Computed values

Formula & Space group & Case & Functional & Remark & Substitution energy [eV] \\
\hline
BaPtSi & P2$_1$3 & Fe dopant on a Pt site (Fe$_{\mathrm{Pt}}$), substitution level 1/8 & PBE & - & 2.8 \\
Ga5AlP5As & Pm & Ge substituting for Ga (site 1 of 5), 1 in 10 & PBE+D3(BJ) & doubtful: it includes the strain energy of another functional's geometry & 1.5 \\
PdCoO$_2$ delafossite & - & Cl dopant on an O site (Cl$_{\mathrm{O}}$), substitution level 1/14 & r2SCAN & doubtful: it includes the strain energy of another functional's geometry & 3.3 \\
Ba$_2$AgSb & Fm$\bar{3}$m & Se dopant on a Sb site (Se$_{\mathrm{Sb}}$), substitution level 1/8 & PBE & doubtful: it includes the strain energy of another functional's geometry & -0.8 \\
C15 ScIr$_2$ & Fd$\bar{3}$m & Mg dopant on a Sc site (Mg$_{\mathrm{Sc}}$), substitution level 1/8 & PET-OMAD-S (machine-learned potential) & - & 1.5 \\
TaMo3S6Se2 & Pm & Br substituting for S (site 2 of 6), 1 in 12 & PBE+D3(BJ) & - & 0.1 \\
SiC & R3m & P substituting for Si, under -1% of biaxial strain in the (111) plane, 1 in 16 & MS2 & doubtful: it includes the strain energy of another functional's geometry & 1.6 \\
ordered Cd$_{0.5}$Zn$_{0.5}$Se$_{0.5}$Te$_{0.5}$ & R3m & Bi dopant on a Zn site (Bi$_{\mathrm{Zn}}$), substitution level 1/7 & LDA & - & 1.5 \\